Calculated properties

When Cs2PdS2 in Cmc2_1 ((100) biaxial strain, ε = -1.2%) is calculated with HSE06, the a is 3.721 Å, the b is 12.57 Å, the c-axis length is 12.69 Å, the density is 4.882 g/cm³, the average nearest-neighbor distance ⟨dNN⟩ is 2.813 Å and the minimum first-shell coordination distance d_min of S is 2.390 Å.